With HISS, we obtain for a Si vacancy with added H near the interface of HfO₂ on Si(001) (3.1 Å beneath the top (001) surface of Si in contact with HfO₂, interface 1) (remark: one site in one model; one charge is only metastable; the same calculation in HSE06 missed its lab check) a trap energy E_T − E_V for the -1/-2 transition, referenced to the Si valence band of 1.66 eV.
Calculations on N_Si in the vicinity of the Si₃N₄/Si(001) interface (in the silicon, 9.0 Å away from interface 2) with HSE06 (remark: one site in one model; this method missed its lab check) yield a trap energy E_T − E_V for the +1/0 transition, referenced to the Si valence band of 0.11 eV and a trap energy E_T − E_V for the 0/-1 transition, referenced to the Si valence band of 0.88 eV.
With HSE06, we obtain for a Si monovacancy near the interface between SiO₂ and Si(111) (4.9 Å on the Si side of interface 1, site bonded to 4 Si atoms) (remark: one site in one model; one charge is only metastable; a nearby site is lower; a lower state of another sort isn't counted; the defect moves or rebonds away from this site; this method missed its lab check) a trap energy E_T − E_V for the -1/-2 transition, referenced to the Si valence band of 1.16 eV, a depth of the (-1/-2) transition level below the Si conduction band edge of -0.03 eV, a (-1/-2) charge transition level above the VBM of amorphous SiO₂ of 4.66 eV and a trap level (-1/-2) below E_C of a-SiO₂ of 2.81 eV.
Calculations on interstitial H near the Si(001)/Si₂N₂O interface (within amorphous Si₂N₂O, 0.4 Å off interface 2, attached to 1 N in charge state q = +1, to 1 N in charge state q = -1) with HISS (remark: one site in one model; one charge is only metastable; the H stays a proton, with its electrons on the stack's own atoms; the same calculation in HSE06 missed its lab check) yield a trap energy E_T − E_V for the +1/0 transition, referenced to the Si valence band of 2.08 eV and a trap energy E_T − E_V for the +1/-1 transition, referenced to the Si valence band of 1.67 eV.
Calculations on the near-interfacial N_Si defect with H incorporated in Si₄O₅N₂-on-Si(001) (in the silicon, 2.1 Å away from interface 1) with TASK (remark: one site in one model; one charge is only metastable; the passivant doesn't stay bonded at the defect; includes a wider rearrangement of the stack; its depth differs with its charge; the same calculation in HSE06 missed its lab check) yield a trap energy E_T − E_V for the +2/+1 transition, referenced to the Si valence band of -0.36 eV, a trap energy E_T − E_V for the +2/0 transition, referenced to the Si valence band of -0.74 eV and a trap energy E_T − E_V for the 0/-2 transition, referenced to the Si valence band of 1.97 eV.
With HISS, we obtain for a Si-site vacancy close to the interface of a HfO₂/SiO₂ bilayer on Si(001) (interface 1: upper (001) face of Si next to SiO₂, distance into Si: 1.7 Å, site coordination: 4 Si) (remark: one site in one model; includes a wider rearrangement of the stack; the same calculation in HSE06 missed its lab check) a trap energy E_T − E_V for the 0/-1 transition, referenced to the Si valence band of 0.84 eV.
With HISS, we obtain for an O vacancy near the interface of ZrO₂ on SiO₂ on Si(001) (d = 1.7 Å into a-SiO₂ from the second SiO₂–ZrO₂ interface (#3), 2 Si nearest neighbours) (remark: one site in one model; one charge is only metastable; the same calculation in HSE06 missed its lab check) a trap energy E_T − E_V for the +1/0 transition, referenced to the Si valence band of -0.69 eV.
With HISS, we obtain for an O vacancy near the interface of Hf0.5Zr0.5O2/SiO2 on Si(001) (0.6 Å into the amorphous SiO2 from interface 2, the first interface of SiO2 with Hf0.5Zr0.5O2, at a site bonded to 2 Si) (remark: one site in one model; one charge is only metastable; the carrier is trapped on other atoms nearby; not converged with the cell's size; the same calculation in HSE06 missed its lab check) a trap energy E_T − E_V for the +1/0 transition, referenced to the Si valence band of -1.78 eV.